Calculated properties

L12 PtCu₃, (110)-plane biaxial strain: +2%, cell clamped out of plane by vdW-DF -> density of states within about 0.2 eV of the Fermi level 0.384 states/eV per atom
Pt₃Ni₃GeSi₂ (I4̄m2), pressurized to 4 GPa by PBEsol -> density of states within about 0.2 eV of the Fermi level 0.318 states/eV per atom
NiAs-type chromium monotelluride by HSE06 -> density of states within about 0.2 eV of the Fermi level 0.229 states/eV per atom, spin polarisation near the Fermi level 87.41 %, largest spin moment on one atom 3.870 μB [experimental value: ordered moment 2.45 μB (NiAs type, for Cr)]
Ga5SeS4 (Immm) by r²SCAN -> density of states within about 0.2 eV of the Fermi level 0.392 states/eV per atom
Ag₃AsSe₄ (P4̄3m) by LDA (remark: doubtful) -> density of states within about 0.2 eV of the Fermi level 0.476 states/eV per atom
WHfS₄ (Cmm2) by optB88-vdW -> density of states within about 0.2 eV of the Fermi level 0.607 states/eV per atom
Pt6ZnSb (P4/mmm), +2.4% biaxial strain in the (001) plane by HSE06 -> density of states within about 0.2 eV of the Fermi level 0.352 states/eV per atom
monoclinic CoGe (C2/m) by r²SCAN -> density of states within about 0.2 eV of the Fermi level 0.500 states/eV per atom